DFT results

| Compound | Space group | Case | Functional | Remark | Result |
|---|---|---|---|---|---|
| diamond cubic Si | - | bismuth–selenium complex (Bi_Si–Se_Si), N↑ − N↓ equivalent to 0 μB at q = +1 and 1 μB at q = 0 | HSE06 + one-dimensional multiphonon theory | it has rearranged away from the named sites; from an extrapolated curve; other routes probably dominate; such values missed their lab check badly, and real capture can be far faster | direct multiphonon capture cross-section at 300 K (electron capture at charge +1) 2.7e-14 cm²; direct multiphonon capture cross-section at 150 K (electron capture at charge +1) 2.8e-14 cm²; direct multiphonon capture cross-section at 450 K (electron capture at charge +1) 2.5e-14 cm²; direct multiphonon capture coefficient at 300 K (electron capture at charge +1) 5.6e-07 cm³/s; activation energy of the capture cross-section near 300 K (electron capture at charge +1) 0.00 eV |
| the reaction Rh(acac)(cod)* + O* → Rh(CH3C(O)CHC(CH2)O)(cod)* + OH* on Rh(111) precovered with 7.6 O per nm² | - | 1.57 nm² cell, acac: acetylacetonate, cod: 1,5-cyclooctadiene | r2SCAN+rVV10//rev-vdW-DF2 | the same calculation in rev-vdW-DF2 missed its lab check on clean surfaces' barriers; the layer has a lower arrangement that the search missed; the layer rearranges into a higher form than its reference, and a lower one may exist; the search may have missed a lower arrangement of the layer; the slab's lower magnetic state isn't used; the clean surface's cell may differ in width; it binds differently on the clean surface | energy of the transition state less that on the clean surface, both relative to the gas 2.22 eV |
| H interstitial defect in amorphous In2O3 | - | realization no. 2 of the 180-atom cell, electron chemical potential at the CBM, atomic reference ½H2 | HISS | a learned potential made the glass; the activation energy is too high, to judge by measurements | lowest formation energy plus long-range migration barrier (charge +1) -0.08 eV |
| amorphous-phase Ga2O3 | - | Ga atom (neighbours O at 1.83, 1.84 and 1.92 Å; H at 1.60 Å; nearest metal Ga at 3.06 Å; 1.6 Å from the defect) at an O vacancy holding two H (charge +2; as one H on metal and a hydroxyl; the missing O was bonded to 3 Ga; nearest metals Ga at 1.9 Å, Ga at 2.3 Å, Ga at 2.5 Å, Ga at 2.7 Å and Ga at 2.9 Å) | r2SCAN ΔSCF | not checked against measurements; a learned potential made the glass; without the cell's charged background, about 0.2 eV higher per unit of positive charge | core-level Ga 2p binding-energy shift (relative to its element's mean in the defect-free film) -0.34 eV |
| a-InZnO (In:Zn = 5:1) | - | In atom (bonded to 6 O; 3.75 Å from the defect) at an O vacancy with one H 2.3 Å away (charge -1; as H on metal; the missing O was bonded to 1 In and 2 Zn; the metals nearest to the vacant site are Zn at 1.5 Å, Zn at 1.6 Å, In at 1.8 Å, In at 3.0 Å and In at 3.7 Å) | LAK on r2SCAN geometries | such values missed their lab check, which had only other elements; a learned potential made the glass; it may ionize in a larger cell; metals trap two of the electrons, and in HSE06 such forms are almost never as stable as charge +1 | quadrupole coupling C_Q of ¹¹⁵In 173 MHz |
| α-quartz GeO2 | - | hafnium–vacancy complex (Hf_Ge–V_Ge), charge state -1, total spin 1/2, approximate point group C1 | r2SCAN on HSE06 geometries | - | net spin on all the Ge atoms 0.00 electrons; net spin on all the Hf atoms 0.00 electrons; net spin on all the O atoms 1.01 electrons |
| NbN | P-6m2 | vacancy-mediated migration of silver, replacing nitrogen, with a nitrogen-site vacancy as its partner | DFT-r2SCAN | not checked against measurements; an upper bound; activation energies built on it missed their lab check | migration barrier (within the (001) plane) 3.14 eV; upper bound on the migration barrier (in all three dimensions) 4.39 eV; top of the highest hop in which the guest moves (above the lowest guest-vacancy pair) 1.06 eV |
| non-crystalline In–Ga–Zn oxide with [In]:[Ga]:[Zn] = 3:2:1 | - | 102 O atoms, defect-free quenched configuration #7 | HSE06 on r2SCAN geometries | such values missed their lab check; a learned potential made the glass | mean size of the quadrupole coupling C_Q of ¹⁷O (over all) 3.88 MHz; mean size of the quadrupole coupling C_Q of ¹⁷O (over the 51 bonded to 3 metals) 5.03 MHz; mean size of the quadrupole coupling C_Q of ¹⁷O (over the 51 bonded to 4 metals) 2.73 MHz |